## CF<sub>3</sub>CO(a) → CCF<sub>3</sub>(a) + O(a) on the Ir(100) facet
rev-vdW-DF2 results
d(O–C) at the transition state for the bond being cleaved: 2.03 Å
magnitude of the imaginary frequency at the transition state in the rigid-slab approximation: 363 cm^-1
net Bader charge of the adsorbate at the transition state: -0.97 e
ZPE correction to the forward barrier: -0.05 eV